Y2ZnAl [Amm2] / DFT-HSE06 / density of states within about 0.2 eV of the Fermi level: 0.609 states/eV per atom / mean Fermi velocity: 3.559 10⁵ m/s
Ba2LuPO6 [Fm-3m] / PBEsol+D3(BJ) / volume: 12 Å³/atom